Calculated properties

With HSE06 on r²SCAN geometries, we obtain for an O atom (bonded to 1 In, 1 Ga and 2 Zn; 3.37 Å from the defect) at an O vacancy (charge +2; the missing O was bonded to 1 In, 1 Ga and 1 Zn; nearest metals In at 2.1 Å, Zn at 2.2 Å, Ga at 2.4 Å, Zn at 2.9 Å and Zn at 3.0 Å) in non-crystalline InGaZnO4 (remark: such values missed their lab check; a learned potential made the glass) a nuclear quadrupole coupling constant C_Q of ¹⁷O of 1.79 MHz.